Computed values

Compound & Space group & Theory & Colour CIELAB (L*) & Colour CIELAB (a*) & Colour CIELAB (b*) & Colour CIELAB (C*) \\
\hline
Zn3AuAg4Ba2 & P-4m2 & r2SCAN meta-GGA & 88 & -4 & 2 & 4 \\
Ba5MgIn4 & P4/mmm & r2SCAN meta-GGA & 84 & -4 & 6 & 7 \\